Crystal & Space group & Case & Functional & Lattice parameter a [Å] & Lattice parameter c [Å] & Mean distance between the dopant and its 6 nearest neighbours [Å] & Relative change in mean atomic volume [%] \\
\hline
Cr$_3$Nb$_2$Si & P6$_3$/mmc & substitutional As on the Si site, 1 in every 6 substituted & r²SCAN & 4.837 & 8.129 & 2.511 & 0.332 \\